DFT results

Formula; Symmetry; Case; Theory; Ionization potential (IP) [eV]
rhombohedral Sn5C4Ge(11-20) slab; R3m, rhombohedral; film thickness 3.7 Å; DFT (PBEsol); 4.97